Calculations on Sc<sub>3</sub>Zr<sub>5</sub>Si<sub>3</sub>P<sub>5</sub>S<sub>32</sub>Cl<sub>2</sub> in P1, #1 with r2SCAN+rVV10 yield a bulk modulus B<sub>0</sub> of 19 GPa.

Calculations on Li<sub>2</sub>Mn<sub>2</sub>GeO<sub>5</sub> in Cmc2<sub>1</sub>, #36 with r2SCAN+U yield a bulk modulus B<sub>0</sub> of 76 GPa.